Simulation summary

Q: What does AM05 give for the calcium magnesium selenide CaMgSe2 (space group R-3m, #166)?
A: The lowest zone-center optical phonon frequency (negative if imaginary) is 116.8 cm⁻¹.